Simulation summary

1. the gas-phase dissociative ionization e⁻ + SO(OH)2 → SO2(OH)⁺ + H + 2 e⁻, parent molecule: sulfurous acid: r2SCAN-D4//ωB97X-D3(BJ) (remark: not checked against measurements) thermochemical threshold energy at 0 K 13.02 eV
2. gas-phase dissociative electron attachment e⁻ + GeMeI → GeMe + I⁻: r2SCAN-D4//ωB97X-D3(BJ) (remark: not checked against measurements) thermochemical threshold energy at 0 K -0.06 eV